Calculated properties

an isolated pair of neutral P and Cd atoms, lowest electronic state found | scalar-relativistic r2SCAN | highest occupied molecular orbital (HOMO) energy at r = 1.2 Å -5.83 eV | highest occupied molecular orbital (HOMO) energy at r = 1.3 Å -5.68 eV | highest occupied molecular orbital (HOMO) energy at r = 1.4 Å -5.55 eV | highest occupied molecular orbital (HOMO) energy at r = 1.5 Å -5.42 eV | highest occupied molecular orbital (HOMO) energy at r = 1.6 Å -5.29 eV | highest occupied molecular orbital (HOMO) energy at r = 1.8 Å -5.02 eV
Sc + Rh system (two neutral atoms in free space), lowest-energy electronic state found | scalar-relativistic r2SCAN | highest occupied molecular orbital (HOMO) energy at r = 1.2 Å -3.53 eV | highest occupied molecular orbital (HOMO) energy at r = 1.3 Å -3.57 eV | highest occupied molecular orbital (HOMO) energy at r = 1.4 Å -3.65 eV | highest occupied molecular orbital (HOMO) energy at r = 1.5 Å -3.76 eV | highest occupied molecular orbital (HOMO) energy at r = 1.6 Å -3.91 eV | highest occupied molecular orbital (HOMO) energy at r = 1.8 Å -4.18 eV